Simulation summary

When Sb2Os2O7 (No. 227) is calculated with SevenNet-0 (machine-learned potential), the lowest optical phonon frequency at Γ (imaginary shown as negative) is -181.3 cm-1. When ordered ZnSe0.5Te0.5 (No. 156) is calculated with AM05, the lowest optical phonon frequency at Γ (imaginary shown as negative) is 39.72 cm-1. When AlTi (No. 129) (-1.5% uniaxial deformation along [100]) is calculated with r2SCAN, the lowest optical phonon frequency at Γ (imaginary shown as negative) is 99.04 cm-1. When hcp Zr (+1% uniaxial deformation along [0001]) is calculated with PBEsol, the lowest optical phonon frequency at Γ (imaginary shown as negative) is 61.12 cm-1.